compound & space group & case & functional & result \\
\hline
Ge11C & P3m1 & - & r²SCAN+SOC & density of states within about 0.4 eV of the Fermi level 0.085 states/eV per atom \\
chalcopyrite AgAlSe2 & I-42d & +2% uniaxial strain along [100], other dimensions held & PBEsol & energy relative to the unstrained cell 2.367 meV/atom; uniaxial stress, positive in tension 1.561 GPa \\